Computed values

Task: estimate the r2SCAN+rVV10//rev-vdW-DF2 result for the reaction Ir(cod)(Cp)* + O* → Ir(cyclo[CCHCHCHCH])(cod)* + OH* on Ir(100) (cod: 1,5-cyclooctadiene) (remark: the same calculation in rev-vdW-DF2 missed its lab check; a lower minimum lies just before the saddle).
Answer: activation energy relative to the separately adsorbed reactants 0.42 eV

Q: What does optB88-vdW//rev-vdW-DF2 give for the reaction CHCCHCHCC* + O* → CCCHCHCC* + OH* on the Rh(100) surface (remark: the same calculation in rev-vdW-DF2 missed its lab check)?
A: The activation energy relative to the separately adsorbed reactants is 1.35 eV.

Task: estimate the optB88-vdW//rev-vdW-DF2 result for the reaction NH3* + Cl* → NH2* + HCl* on Ru(0001) precovered with 5.9 Cl per nm² (1.02 nm² cell) (remark: the same calculation in rev-vdW-DF2 missed its lab check on clean surfaces' barriers).
Answer: activation energy relative to the separately adsorbed reactants 2.07 eV and E_a,rev (from separately adsorbed products) 0.58 eV